Simulation summary

Cs2SnBrCl2I3 (Cm, monoclinic); DFT (r2SCAN) (remark: doubtful: it includes the strain energy of another functional's geometry); energy of mixing from Cs2SnCl3I3 and Cs2SnBr3I3 in the Fmm2 structure: 0.232 meV/atom